DFT results

When the gas-phase reaction NH3 + SiF(OSiH3)3 → HF + Si(NH2)(OSiH3)3 (second reactant: a molecular model of a fluoride; surface modeled: silica) is calculated with ωB97X-D3(BJ), the interatomic distance R(H-F) of the newly created bond in the first product is 0.93 Å, the Mayer bond index for the H-F bond formed in the first product is 0.97, the interatomic distance R(Si-N) of the newly created bond in the second product is 1.70 Å, the Si-N Mayer BO (bond formed, product 2) is 1.31 and the Hirshfeld charge of the reaction-site Si atom in the second product is 0.58 e.

We ran ωB97X-D3(BJ) on the gas-phase reaction HF + Si(NH2)4 → NH3 + SiF(NH2)3 (second reactant: a molecular model of an amino group; surface modeled: silicon nitride) and found that its length of the reacting H–F bond in the first reactant is 0.93 Å, its BO_Mayer(H–F) of the reacting bond in reactant 1 is 0.97, its bond distance d(Si–N) (reactant 2, reacting bond) is 1.72 Å, its BO_Mayer(Si–N) of the reacting bond in reactant 2 is 1.18 and its silicon partial charge in reactant 2 (Hirshfeld scheme) is 0.46 e.

We ran ωB97X-D3(BJ) on the transition state for HF + Si(OCH3)(OSiH3)3 → Si(OH)(OSiH3)3 + CH3F in the gas phase (singlet path; second reactant: a molecular model of a methoxy group; surface modeled: silica) and found that its distance between the H and F atoms of the bond being broken is 1.27 Å, its H-F Mayer bond order (breaking bond) is 0.32, its distance between the C and O atoms of the bond being broken is 2.12 Å, its C-O Mayer bond order (breaking bond) is 0.34, its distance between the H and O atoms of the bond being made is 1.08 Å and its MBO(H···O) for the bond being formed is 0.65.

We ran ωB97X-D3(BJ) on the saddle point of the gas-phase NbF5 + (CH3)3CNH2 → Nb((CH3)3CNH)F4 + HF protolysis step (singlet path) and found that its distance between the H and F atoms of the bond being made is 0.94 Å and its MBO(H···F) for the bond being formed is 0.90.

When the transition state of the gas-phase protolysis IrF6 + N2H4 → Ir(NH2NH)F5 + HF (quartet path) is calculated with ωB97X-D3(BJ), the distance between the H and F atoms of the bond being made is 0.97 Å and the MBO(H···F) for the bond being formed is 0.83.

When the gas-phase protonolysis TS for WF6 + HCl → WClF5 + HF (singlet path) is calculated with ωB97X-D3(BJ), the distance between the H and F atoms of the bond being made is 1.22 Å and the MBO(H···F) for the bond being formed is 0.35.

When the saddle point of the gas-phase IrF6 + (CH3)3CNH2 → Ir((CH3)3CNH)F5 + HF protolysis step (doublet path) is calculated with ωB97X-D3(BJ), the distance between the H and F atoms of the bond being made is 1.07 Å and the MBO(H···F) for the bond being formed is 0.61.

When the transition state of the gas-phase protolysis SiF4 + N2H4 → SiF3NHNH2 + HF (singlet path) is calculated with ωB97X-D3(BJ), the distance between the H and F atoms of the bond being made is 1.14 Å and the MBO(H···F) for the bond being formed is 0.51.

We ran ωB97X-D3(BJ) on the transition state of the gas-phase reaction HF + cyclo[OSiH2OSiH2] → HOSiH2OSiH2F (singlet path; second reactant: a molecular model of a siloxane ring of two Si; surface modeled: silica) and found that its distance between the H and F atoms of the bond being broken is 1.24 Å, its H-F Mayer bond order (breaking bond) is 0.40, its distance between the Si and O atoms of the bond being broken is 1.82 Å, its Si-O Mayer bond order (breaking bond) is 0.74, its distance between the H and O atoms of the bond being made is 1.13 Å and its MBO(H···O) for the bond being formed is 0.53.

When the reactant complex of the gas-phase protolysis GaF3 + HI → GaF2I + HF (singlet) is calculated with ωB97X-D3(BJ), the separation of the hydrogen and fluorine atoms between which the reaction forms a bond is 2.87 Å and the Mayer bond index of the H-F bond that the reaction creates is 0.00.

We ran ωB97X-D3(BJ) on the gas-phase silyl-transfer TS leading from the reactants TiF4 and SiH2Cl2 to the products Ti(SiHCl2)F3 and HF (singlet path) and found that its distance between the H and F atoms of the bond being made is 1.11 Å and its MBO(H···F) for the bond being formed is 0.51.

When the reactant-side complex (gas-phase protolysis, ZrF4 + CH3OH → Zr(CH3O)F3 + HF) (singlet) is calculated with ωB97X-D3(BJ), the separation of the hydrogen and fluorine atoms between which the reaction forms a bond is 2.53 Å and the Mayer bond index of the H-F bond that the reaction creates is 0.00.

When the transition state of the gas-phase protolysis NbF5 + N2H4 → Nb(NH2NH)F4 + HF (singlet path) is calculated with ωB97X-D3(BJ), the distance between the H and F atoms of the bond being made is 1.03 Å and the MBO(H···F) for the bond being formed is 0.72.

We ran ωB97X-D3(BJ) on the protonolysis channel of the gas-phase IrF6 + HN(CH3)2 reaction leading to Ir(N(CH3)2)F5 + HF and found that its interatomic distance R(H-F) of the newly created bond in the second product is 0.93 Å and its H-F Mayer BO (bond formed, product 2) is 0.97.

We ran ωB97X-D3(BJ) on the reactant complex of the gas-phase protolysis ZrF4 + N2H4 → Zr(NH2NH)F3 + HF (singlet) and found that its separation of the hydrogen and fluorine atoms between which the reaction forms a bond is 2.15 Å and its Mayer bond index of the H-F bond that the reaction creates is 0.02.

We ran ωB97X-D3(BJ) on the reactant-side complex (gas-phase protolysis, HfF4 + HCOOH → Hf(HCOO)F3 + HF) (singlet) and found that its separation of the hydrogen and fluorine atoms between which the reaction forms a bond is 1.63 Å and its Mayer bond index of the H-F bond that the reaction creates is 0.11.

When the reactant complex of the gas-phase protolysis TaF5 + HCOOH → Ta(HCOO)F4 + HF (singlet) is calculated with ωB97X-D3(BJ), the separation of the hydrogen and fluorine atoms between which the reaction forms a bond is 1.62 Å and the Mayer bond index of the H-F bond that the reaction creates is 0.10.

When the reactant-side complex (gas-phase silylation, AlF3 + SiHCl3 → Al(SiCl3)F2 + HF) (singlet) is calculated with ωB97X-D3(BJ), the separation of the hydrogen and fluorine atoms between which the reaction forms a bond is 2.62 Å and the Mayer bond index of the H-F bond that the reaction creates is 0.00.

We ran ωB97X-D3(BJ) on the transition state of the gas-phase reaction WF6 + C6H5OH → W(OC6H5)F5 + HF (singlet path; second reactant: a molecular model of a phenolic hydroxyl; surface modeled: an oxidised carbon mask, or a resist) and found that its distance between the H and F atoms of the bond being made is 1.07 Å and its MBO(H···F) for the bond being formed is 0.60.

When the protonolysis reaction RhF6(g) + N2H4(g) → Rh(NH2NH)F5(g) + HF(g) is calculated with ωB97X-D3(BJ), the interatomic distance R(H-F) of the newly created bond in the second product is 0.93 Å and the H-F Mayer BO (bond formed, product 2) is 0.97.

When the gas-phase protonolysis TS for TiF4 + CH3OH → Ti(CH3O)F3 + HF (singlet path) is calculated with ωB97X-D3(BJ), the distance between the H and F atoms of the bond being made is 1.13 Å and the MBO(H···F) for the bond being formed is 0.51.

When the gas-phase reaction HF + cyclo[OSiH2OSiH2OSiH2] → HOSiH2OSiH2OSiH2F (second reactant: a molecular model of a siloxane ring of three Si; surface modeled: silica) is calculated with ωB97X-D3(BJ), the r(H···F) in the product (cleaved bond) is 2.06 Å, the BO_Mayer(H–F) of the broken bond in the product is 0.03, the product H-O bond length (bond formed by the reaction) is 0.97 Å, the MBO(H–O) for the new bond in the product is 0.92, the product Si-F bond length (bond formed by the reaction) is 1.61 Å and the MBO(Si–F) for the new bond in the product is 1.02.

We ran ωB97X-D3(BJ) on the reactant-side complex (gas-phase protolysis, TaF5 + N2H4 → Ta(NH2NH)F4 + HF) (singlet) and found that its separation of the hydrogen and fluorine atoms between which the reaction forms a bond is 2.38 Å and its Mayer bond index of the H-F bond that the reaction creates is 0.00.

When the gas-phase reaction HCl + SiF(OSiH3)3 → HF + SiCl(OSiH3)3 (second reactant: a molecular model of a fluoride; surface modeled: silica) is calculated with ωB97X-D3(BJ), the interatomic distance R(H-F) of the newly created bond in the first product is 0.93 Å, the Mayer bond index for the H-F bond formed in the first product is 0.97, the interatomic distance R(Si-Cl) of the newly created bond in the second product is 2.06 Å, the Si-Cl Mayer BO (bond formed, product 2) is 1.12 and the Hirshfeld charge of the reaction-site Si atom in the second product is 0.57 e.

We ran ωB97X-D3(BJ) on the reactant-side complex (gas-phase protolysis, InF3 + CH3OH → In(CH3O)F2 + HF) (singlet) and found that its separation of the hydrogen and fluorine atoms between which the reaction forms a bond is 2.60 Å and its Mayer bond index of the H-F bond that the reaction creates is 0.00.

We ran ωB97X-D3(BJ) on the reactant-side complex (gas-phase protolysis, SiF4 + N2H4 → SiF3NHNH2 + HF) (singlet) and found that its separation of the hydrogen and fluorine atoms between which the reaction forms a bond is 2.42 Å and its Mayer bond index of the H-F bond that the reaction creates is 0.00.

When the gas-phase protonolysis TS for WF6 + N2H4 → W(NH2NH)F5 + HF (singlet path) is calculated with ωB97X-D3(BJ), the distance between the H and F atoms of the bond being made is 1.00 Å and the MBO(H···F) for the bond being formed is 0.77.

When the reactant-side complex (gas-phase protolysis, RuOF4 + N2H4 → RuO(NH2NH)F3 + HF) (singlet) is calculated with ωB97X-D3(BJ) (remark: spin-contaminated), the separation of the hydrogen and fluorine atoms between which the reaction forms a bond is 2.26 Å and the Mayer bond index of the H-F bond that the reaction creates is 0.00.

When the gas-phase protonolysis TS for MoOF4 + HCl → MoOClF3 + HF (singlet path) is calculated with ωB97X-D3(BJ), the distance between the H and F atoms of the bond being made is 1.13 Å and the MBO(H···F) for the bond being formed is 0.48.

When the transition state of the gas-phase reaction HF + Si(OSiH3)3 → H + SiF(OSiH3)3 (doublet path; second reactant: a molecular model of an E′ centre, which is a threefold Si with an unpaired electron; surface modeled: silica) is calculated with ωB97X-D3(BJ), the distance between the H and F atoms of the bond being broken is 1.31 Å, the H-F Mayer bond order (breaking bond) is 0.35, the distance between the Si and F atoms of the bond being made is 2.15 Å and the MBO(Si···F) for the bond being formed is 0.38.